Relaxed structures from a DFT study of a neutral P atom on Si's site in clean Si(001)-2×1

They can include metastable forms and reference structures, such as a clean host or a free molecule. Learned potentials proposed many of the starting structures, and made any amorphous part.

A slab (H32PSi223, net moment 1 μB), relaxed in r2SCAN+rVV10 with the first 64 atoms held:
256
Lattice="15.3748 0 0 0 15.3748 0 0 0 32.5" pbc="T T F"
H 1.133 1.922 6
H 2.711 1.922 6
H 4.977 1.922 6
H 6.554 1.922 6
H 8.82 1.922 6
H 10.398 1.922 6
H 12.664 1.922 6
H 14.242 1.922 6
H 1.133 5.766 6
H 2.711 5.766 6
H 4.977 5.766 6
H 6.554 5.766 6
H 8.82 5.766 6
H 10.398 5.766 6
H 12.664 5.766 6
H 14.242 5.766 6
H 1.133 9.609 6
H 2.711 9.609 6
H 4.977 9.609 6
H 6.554 9.609 6
H 8.82 9.609 6
H 10.398 9.609 6
H 12.664 9.609 6
H 14.242 9.609 6
H 1.133 13.453 6
H 2.711 13.453 6
H 4.977 13.453 6
H 6.554 13.453 6
H 8.82 13.453 6
H 10.398 13.453 6
H 12.664 13.453 6
H 14.242 13.453 6
Si 0 1.922 6.968
Si 3.844 1.922 6.968
Si 7.687 1.922 6.968
Si 11.531 1.922 6.968
Si 0 5.766 6.968
Si 3.844 5.766 6.968
Si 7.687 5.766 6.968
Si 11.531 5.766 6.968
Si 0 9.609 6.968
Si 3.844 9.609 6.968
Si 7.687 9.609 6.968
Si 11.531 9.609 6.968
Si 0 13.453 6.968
Si 3.844 13.453 6.968
Si 7.687 13.453 6.968
Si 11.531 13.453 6.968
Si 0 0 8.327
Si 3.844 0 8.327
Si 7.687 0 8.327
Si 11.531 0 8.327
Si 0 3.844 8.327
Si 3.844 3.844 8.327
Si 7.687 3.844 8.327
Si 11.531 3.844 8.327
Si 0 7.687 8.327
Si 3.844 7.687 8.327
Si 7.687 7.687 8.327
Si 11.531 7.687 8.327
Si 0 11.531 8.327
Si 3.844 11.531 8.327
Si 7.687 11.531 8.327
Si 11.531 11.531 8.327
Si 1.922 0 9.681
Si 5.766 0 9.688
Si 9.61 0 9.68
Si 13.453 0 9.688
Si 1.921 3.844 9.681
Si 5.765 3.844 9.688
Si 9.609 3.844 9.68
Si 13.453 3.844 9.688
Si 1.922 7.687 9.681
Si 5.766 7.687 9.688
Si 9.61 7.687 9.68
Si 13.453 7.687 9.688
Si 1.921 11.531 9.681
Si 5.766 11.531 9.688
Si 9.609 11.531 9.68
Si 13.453 11.531 9.688
Si 1.921 1.922 11.036
Si 5.766 1.922 11.049
Si 9.61 1.922 11.035
Si 13.453 1.922 11.049
Si 1.921 5.766 11.036
Si 5.766 5.766 11.049
Si 9.61 5.765 11.036
Si 13.453 5.766 11.05
Si 1.921 9.609 11.036
Si 5.766 9.609 11.049
Si 9.61 9.609 11.035
Si 13.453 9.609 11.049
Si 1.92 13.453 11.036
Si 5.766 13.453 11.049
Si 9.61 13.453 11.036
Si 13.454 13.453 11.05
Si 0.007 1.921 12.402
Si 3.835 1.922 12.401
Si 7.696 1.921 12.401
Si 11.523 1.922 12.401
Si 0.008 5.766 12.402
Si 3.835 5.766 12.401
Si 7.696 5.766 12.401
Si 11.523 5.765 12.402
Si 0.007 9.609 12.402
Si 3.835 9.61 12.401
Si 7.696 9.609 12.401
Si 11.523 9.61 12.401
Si 0.007 13.453 12.404
Si 3.835 13.453 12.4
Si 7.696 13.453 12.401
Si 11.524 13.453 12.401
Si 0.007 0.001 13.763
Si 3.827 0 13.759
Si 7.698 -0.001 13.761
Si 11.516 0 13.76
Si 0.014 3.843 13.761
Si 3.834 3.844 13.759
Si 7.706 3.843 13.758
Si 11.524 3.843 13.761
Si 0.007 7.688 13.762
Si 3.827 7.688 13.759
Si 7.698 7.688 13.76
Si 11.516 7.688 13.76
Si 0.013 11.53 13.762
Si 3.833 11.532 13.76
Si 7.705 11.531 13.759
Si 11.524 11.531 13.761
Si 1.918 0.001 15.146
Si 5.76 -0.001 15.091
Si 13.447 -0.001 15.097
Si 1.925 3.843 15.145
Si 5.772 3.842 15.089
Si 9.615 3.842 15.145
Si 13.457 3.842 15.097
Si 1.918 7.689 15.145
Si 5.761 7.689 15.09
Si 9.606 7.688 15.145
Si 13.447 7.688 15.095
Si 1.924 11.532 15.145
Si 5.771 11.534 15.089
Si 9.615 11.532 15.145
Si 13.456 11.529 15.099
Si 9.607 15.373 15.146
Si 5.767 1.921 16.438
Si 13.454 1.921 16.446
Si 5.768 5.765 16.435
Si 13.451 5.766 16.443
Si 5.766 9.613 16.437
Si 13.449 9.606 16.448
Si 5.766 13.453 16.44
Si 13.448 13.452 16.447
Si 1.924 1.924 16.517
Si 9.615 1.919 16.515
Si 1.92 5.766 16.513
Si 9.613 5.765 16.513
Si 1.919 9.611 16.515
Si 9.612 9.611 16.514
Si 1.916 13.454 16.515
Si 9.612 13.452 16.519
Si 3.888 1.926 17.837
Si 7.651 1.912 17.83
Si 11.571 1.915 17.844
Si 15.34 1.919 17.84
Si 3.884 5.766 17.829
Si 7.651 5.764 17.83
Si 11.569 5.764 17.841
Si 15.336 5.766 17.837
Si 3.883 9.617 17.832
Si 7.649 9.619 17.83
Si 11.565 9.607 17.848
Si 15.336 9.61 17.84
Si 11.567 13.449 17.848
Si 3.879 13.456 17.83
Si 7.65 13.454 17.837
Si 15.332 13.454 17.841
Si 3.925 0.001 19.19
Si 15.337 -0.001 19.203
Si 7.619 3.837 19.181
Si 11.574 3.842 19.198
Si 15.3 3.844 19.194
Si 3.884 3.852 19.196
Si 3.921 7.689 19.182
Si 7.656 7.693 19.178
Si 11.603 7.682 19.207
Si 15.339 7.686 19.198
Si 3.87 11.539 19.193
Si 7.61 11.534 19.199
Si 11.557 11.527 19.211
Si 15.283 11.531 19.198
Si 7.659 15.372 19.199
Si 11.607 15.371 19.209
Si 1.954 0.001 20.431
Si 1.901 3.849 20.434
Si 9.585 3.805 20.432
Si 1.955 7.691 20.43
Si 9.618 7.693 20.447
Si 1.884 11.537 20.431
Si 9.574 11.53 20.457
Si 9.634 15.362 20.455
Si 5.799 7.711 20.645
Si 5.794 -0.001 20.661
Si 5.758 3.832 20.66
Si 13.434 3.835 20.668
Si 13.481 7.689 20.672
Si 5.73 11.548 20.66
Si 13.418 11.527 20.681
Si 13.48 15.371 20.68
Si 9.642 5.738 21.723
Si 1.929 1.924 21.762
Si 9.615 1.905 21.786
Si 1.957 5.772 21.766
Si 1.914 9.613 21.759
Si 9.59 9.606 21.789
Si 9.601 13.446 21.788
Si 1.92 13.456 21.769
Si 5.79 5.782 22.027
Si 5.74 9.624 22.05
Si 5.769 1.915 22.064
Si 13.455 1.922 22.081
Si 13.469 5.76 22.058
Si 13.441 9.602 22.084
Si 13.445 13.449 22.084
Si 5.767 13.462 22.074
P 7.848 5.727 23.178
Si 3.74 1.815 23.304
Si 11.424 1.806 23.319
Si 0.12 2.029 23.307
Si 7.793 2.053 23.298
Si 0.132 5.658 23.307
Si 11.423 5.838 23.282
Si 3.775 5.882 23.331
Si 3.721 9.512 23.302
Si 11.401 9.501 23.317
Si 0.108 9.713 23.312
Si 7.748 9.745 23.303
Si 0.107 13.345 23.315
Si 7.793 13.375 23.322
Si 11.414 13.549 23.321
Si 3.734 13.568 23.312
Si 8.678 7.721 23.919
Si 8.676 0.035 24.043
Si 2.875 3.848 24.043
Si 10.56 3.832 24.036
Si 1.006 7.688 24.044
Si 2.85 11.542 24.049
Si 10.528 11.528 24.037
Si 0.997 15.373 24.045
Si 8.292 3.938 24.709
Si 10.853 7.643 24.733
Si 3.218 0.006 24.768
Si 0.654 3.845 24.762
Si 3.228 7.703 24.774
Si 0.629 11.529 24.768
Si 8.31 11.542 24.766
Si 10.892 15.37 24.766
